DFT results

crystal  space group  case  functional  first inflection of the N K edge with half a hole [eV]  first peak of the N K edge with half a hole [eV]  cross-section at the first peak of the N K edge with half a hole [Mb]  tallest peak of the N K edge with half a hole [eV]
Sc2NCl2  P-3m1  element: N, hole: half  r2SCAN, with half a hole  398.8  399.2  2.004  401.3